First-principles data

Task: estimate the PBEsol+U result for a (100)-oriented surface of TiWO4 in I-4m2 (3.9 Å film).
Answer: density of electronic states g(E) within roughly 0.2 eV on either side of the Fermi level 0.470 states/eV per atom

Q: What does HSE06@PBE give for a (100)-oriented surface of AlGaInAs3 in Imm2 (4.1 Å film)?
A: The calculated VBM–CBM gap is 2.14 eV.